Calculated properties

With RPBE on r2SCAN+rVV10 geometries, we obtain for a lone V atom on free-standing defective graphene with a two-atom vacancy (remark: the same calculation in r2SCAN+rVV10 missed its lab check) a binding energy (at its deepest site, against the free atom, positive if bound) of 5.62 eV, an energy relative to the free atom (at the transition state for passing through) of -4.58 eV, an energy relative to an adatom on the pristine sheet (at its deepest site) of -4.96 eV and an energy relative to an adatom on the pristine sheet (at the transition state for passing through) of -3.92 eV.